First-principles data

r²SCAN+U+rVV10 gives monoclinic bismuth cobalt tin oxide (Bi2CoSnO6) [C2/c] a cell volume per atom of 13.3 A^3/atom. HSE predicts that cubic tungsten oxide (W5O12) [P2_13] has a net spin moment of 0.00 μ_B/atom. r²SCAN+rVV10 gives hexagonal FePdSnGeS4 [P6_3mc] a heat of formation of -0.34 eV atom⁻¹. r²SCAN gives monoclinic yttrium scandium fluoride (YScF6) [P2_1/m] a cell volume per atom of 11.5 A^3/atom. r²SCAN gives Fe5Ga3 [I4/mmm] a heat of formation of -0.09 eV atom⁻¹. r²SCAN gives orthorhombic zirconium vanadium germanide (ZrVGe2) [Pbam] (ISPIN = 1) a cell volume per atom of 16.5 A^3/atom. PBEsol+DMFT at 600 K with a fixed double counting gives CoRhBi3 [Cmmm] (double counting: fixed, kelvin: 600) a magnetic-ion PDOS normalized to the total DOS at the poorer DMFT gap edge (0 when the gap is absent or determined by a wide band) of 0.00 %. r²SCAN+rVV10 predicts that cubic manganese titanium germanide (Mn2TiGe) [Fm-3m] has a cell volume per atom of 13.8 A^3/atom. r²SCAN+U predicts that trigonal indium chromium oxide (In2CrO3) [P-3] has a density of 6.48 g/cm^3, a formation energy with respect to competing phases of 70 meV atom⁻¹ and a density of states at the Fermi level of 0.09 per eV per atom. r²SCAN with spin-orbit coupling in second variation gives FeIr [P-6m2] an orbital contribution μL to the moment of the most magnetic atom in r²SCAN of 0.113 μ_B. r²SCAN predicts that Co4Ni4Pt [I4/mmm] has a net spin moment of 1.18 μ_B/atom. HSE predicts that tetragonal barium hafnium oxide (Ba2HfO4) [I4/mmm] has a theoretical smallest direct gap of 5.05 eV and a theoretical band gap with SOC of 4.85 eV. r²SCAN gives cubic strontium zirconium selenide (Sr6ZrSe8) [Fm-3m] a heat of formation of -2.20 eV atom⁻¹. r²SCAN predicts that orthorhombic TiMoAl2 intermetallic [Pmmm] has a theoretical electronic band gap of 0.00 eV. r²SCAN+rVV10 predicts that PtSnF7 [C2] has a density of 6.10 g/cm^3 and a cohesive energy per atom of 3.79 eV atom⁻¹. r²SCAN+U predicts that triclinic strontium titanium rhenium oxide (Sr8Ti5Re3O24) [P-1] has a density of 6.42 g/cm^3 and a formation energy with respect to competing phases of 14 meV atom⁻¹.